## BaPa2Ir3 in Cmcm
r2SCAN results
total magnetic moment per atom: 0.00 μB/atom